crystal & case & functional & remark & result \\
\hline
Mo monomer on the bare WC(0001) surface with W termination & unreacted with the surface & DFT-PBEsol & the same calculation in r2SCAN+rVV10 missed its lab check & E$_b$ = E$_{slab}$ + E$_{atom}$ − E$_{slab}$+atom 5.61 eV \\
amorphous indium gallium zinc oxide (In:Ga:Zn = 2:1:3 in atomic ratio) with interstitial oxygen & at a site where it rests at charge 0 as a peroxide ion, with O bonded to In at 2.09 Å, In at 2.19 Å, and O bonded to In at 2.20 Å, Zn at 2.24 Å, Fermi level at the conduction band minimum, against ½O2 & DD-PBE0 & a learned potential made the glass; not checked against measurements, and a related check on crystals missed; one site in one model & charged-state formation energy (q = 0) 0.96 eV; charged-state formation energy (q = -2) -1.57 eV \\
amorphous SiO2 with 4.1 OH per nm² & triethylaluminium adsorbed on a full inhibitor layer of (dimethylamino)trimethylsilane (bound by SiMe3(NMe2) + H* → SiC3H9* + C2H7N; 2.8 per nm²), 1.45 nm² cell, gas at 10 Pa & transition-state theory on rev-vdW-DF2//r²SCAN+rVV10 & not checked against measurements; one patch of a glass that a learned potential made; the slab has a lower form; with estimated vibrations & log10 θ$_{eq}$ of the intact molecule at 250 °C, neglecting reactions -8.6 \\
amorphous indium gallium zinc oxide with an atomic ratio of In:Ga:Zn = 2:1:2 & Ga atom (bonded to 4 O; 3.28 Å from the defect) at an O vacancy holding one H (charge +1; as H on metal; the missing O was bonded to 3 In and 1 Zn; nearest metals Zn at 1.8 Å, In at 2.2 Å, In at 2.4 Å, In at 2.6 Å and In at 3.2 Å) & HSE06 on r²SCAN geometries & such values missed their lab check; a learned potential made the glass; the sign means little, as η is near 1 & ⁷¹Ga NMR quadrupolar coupling parameter C_Q 17.4 MHz \\
Ni diffusion along the Σ9 (114)[1-10] symmetric tilt grain boundary in bcc W & - & DFT-r2SCAN & this method missed its lab check & activation energy for diffusion along [1$\bar{1}$0] (including any defect formation energy) 1.91 eV \\
Si in place of one Co atom 3.8 Å below the Si-terminated CoSi2(111) surface & - & BEEF-vdW on rescaled rev-vdW-DF2 geometries & the same calculation in rev-vdW-DF2 missed its lab check on pure metals; the thin clean slab is slightly more stable with its upper planes slid & Si-for-Co substitutional energy E$_{subst}$ (reference states: pure solid Si, pure ferromagnetic solid Co) 1.80 eV \\
O-deficient, Yb-doped monoclinic HfO$_2$ (P21/c), 6.25% of cation sites holding Yb and 1.56% of O sites empty for charge neutrality & σ = 0, single SQS configuration, Hf$_{30}$Yb$_2$O$_{63}$ & DFT-r2SCAN & not checked against measurements & total energy relative to the ferroelectric orthorhombic phase (Pca21) -54.0 meV per formula unit \\
gaseous W(CO)4(OH2)⁻ & doublet, anion of: aquatetracarbonyltungsten & ωB97X-D3(BJ) & - & minimum center–ligand bond length r(W–C) 1.930 Å; center-to-ligand d$_{max}$(W–C) 2.028 Å; W–O interatomic distance (central atom to ligand) 2.433 Å; smallest C–W–C bond angle 86 deg; maximum C-W-C angle 163 deg; θ$_{min}$(C–W–O) 90 deg \\